Calculated properties

## strontium platinum antimonide (Sr3Pt2Sb4) (space group C2/m)
r²SCAN+rVV10 results
wavelength (dip in reflectance): 600 nm
reflectance (dip in reflectance): 38 %

## As2 Ru3 Sc3 Si1 (space group P-62m)
r²SCAN results
wavelength (dip in reflectance): 460 nm
reflectance (dip in reflectance): 46 %

## In2 Mo1 O8 Te1 (space group Cmmm)
r²SCAN results
wavelength (dip in reflectance): 500 nm
reflectance (dip in reflectance): 12 %

## O5 P1 Te1 (space group Pnma)
r²SCAN results
wavelength (dip in reflectance): 500 nm
reflectance (dip in reflectance): 8 %

## strontium zirconium nitride (SrZr2N3) (space group Immm)
r²SCAN results
wavelength (dip in reflectance): 640 nm
reflectance (dip in reflectance): 19 %

## lanthanum scandium telluride (LaScTe2) (space group R-3m)
r²SCAN+rVV10 results
wavelength (dip in reflectance): 530 nm
reflectance (dip in reflectance): 12 %

## Mg3In2Bi (space group P4/mmm)
r²SCAN results
wavelength (dip in reflectance): 610 nm
reflectance (dip in reflectance): 72 %

## As1 Hf2 P1 S2 (space group Imm2)
r²SCAN results
wavelength (dip in reflectance): 720 nm
reflectance (dip in reflectance): 33 %

## Zr-Au-Al compound ZrAu4Al3 (space group R-3m)
r²SCAN results
wavelength (dip in reflectance): 400 nm
reflectance (dip in reflectance): 54 %

## Y4Ru3Ga (space group P4/mmm)
r²SCAN results
wavelength (dip in reflectance): 470 nm
reflectance (dip in reflectance): 41 %

## sodium gadolinium rhodium hydride (NaGdRhH6) (space group F-43m)
r²SCAN results
wavelength (dip in reflectance): 510 nm
reflectance (dip in reflectance): 6 %

## LaMgCuSi2 (space group I-4m2)
r²SCAN results
wavelength (dip in reflectance): 690 nm
reflectance (dip in reflectance): 47 %

## As1 Pt1 S1 (space group Pca2_1)
r²SCAN results
wavelength (dip in reflectance): 670 nm
reflectance (dip in reflectance): 31 %

## Nb-Al-Sn compound Nb12Al3Sn (space group Pmmm)
r²SCAN results
wavelength (dip in reflectance): 480 nm
reflectance (dip in reflectance): 53 %

## lanthanum gallium germanide (La3Ga4Ge4) (space group Immm)
r²SCAN results
wavelength (dip in reflectance): 450 nm
reflectance (dip in reflectance): 51 %

## Ta2MnCoIr2Zn2 (space group P-4m2)
r²SCAN results
wavelength (dip in reflectance): 620 nm
reflectance (dip in reflectance): 47 %

## yttrium magnesium palladium germanide (Y3Mg3PdGe2) (space group P-62m)
r²SCAN results
wavelength (dip in reflectance): 520 nm
reflectance (dip in reflectance): 47 %

## Y4Sn2N (space group I4/mmm)
r²SCAN results
wavelength (dip in reflectance): 430 nm
reflectance (dip in reflectance): 33 %

## Ba-In-Bi compound BaIn2Bi (space group Cmcm)
r²SCAN+rVV10 results
wavelength (dip in reflectance): 630 nm
reflectance (dip in reflectance): 45 %

## Ca-Ag-Zn compound Ca4AgZn3 (space group R-3m)
r²SCAN results
wavelength (dip in reflectance): 600 nm
reflectance (dip in reflectance): 45 %

## Ba-Sr-Al compound Ba2Sr3Al9 (space group R-3m)
r²SCAN results
wavelength (dip in reflectance): 670 nm
reflectance (dip in reflectance): 53 %

## Sr3MgAl8 (space group R3m)
r²SCAN results
wavelength (dip in reflectance): 420 nm
reflectance (dip in reflectance): 61 %

## palladium gallium silicide (PdGaSi) (space group F-43m)
r²SCAN results
wavelength (dip in reflectance): 550 nm
reflectance (dip in reflectance): 44 %

## Co-Ni compound Co5Ni (space group Cmmm)
r²SCAN results
wavelength (dip in reflectance): 450 nm
reflectance (dip in reflectance): 57 %

## Y-Pd-Al compound YPd2Al2 (space group I4/mmm)
r²SCAN results
wavelength (dip in reflectance): 390 nm
reflectance (dip in reflectance): 34 %

## Y-Pd-Au-Zn compound YPdAuZn (space group R3m)
r²SCAN results
wavelength (dip in reflectance): 400 nm
reflectance (dip in reflectance): 40 %

## Sc4SnC2Bi (space group P-6m2)
r²SCAN results
wavelength (dip in reflectance): 720 nm
reflectance (dip in reflectance): 48 %

## Ba-Ag-Al compound BaAg2Al (space group P6_3/mmc)
r²SCAN results
wavelength (dip in reflectance): 410 nm
reflectance (dip in reflectance): 21 %

## strontium platinum gallium germanide (Sr2Pt6GaGe) (space group C2/m)
r²SCAN results
wavelength (dip in reflectance): 550 nm
reflectance (dip in reflectance): 49 %

## Ti-V-Co compound Ti2V2Co (space group I4/mmm)
r²SCAN results
wavelength (dip in reflectance): 410 nm
reflectance (dip in reflectance): 51 %

## Ba-Sc-Mg-Pt compound BaScMgPt2 (space group I-4m2)
r²SCAN results
wavelength (dip in reflectance): 500 nm
reflectance (dip in reflectance): 32 %

## Mo-Al compound MoAl2 (space group Cmcm)
r²SCAN results
wavelength (dip in reflectance): 670 nm
reflectance (dip in reflectance): 43 %